* cesium magnesium silicide (Cs$_{2}$MgSi) in #63: r2SCAN meta-GGA formation energy per atom -0.01 eV per atom
* Ba4Ta2O9 in P63/m: SOGGA11 (remark: doubtful: it includes the strain energy of another functional's geometry) formation energy per atom -2.65 eV per atom
* vanadium boride (VB$_{3}$) in #166: DFT (PBEsol) formation energy per atom -0.54 eV per atom
* Pb2HgSnTe4 in P2/m: HSE06 hybrid DFT (remark: doubtful: it includes the strain energy of another functional's geometry) formation energy per atom -0.29 eV per atom
* calcium palladium gallium germanide (CaPd$_{2}$GaGe) in #129: r2SCAN+rVV10+SOC (remark: doubtful: it includes the strain energy of another functional's geometry) formation energy per atom -0.74 eV per atom
* HgZnSe2 in Pna21: DFT (PBEsol) formation energy per atom -0.43 eV per atom
* HfNb2B4 in Immm: DFT-LDA (remark: doubtful: it includes the strain energy of another functional's geometry) formation energy per atom -0.93 eV per atom
* Mg2Y3In in P-3m1: HSE06 hybrid DFT (remark: doubtful: it includes the strain energy of another functional's geometry) formation energy per atom -0.35 eV per atom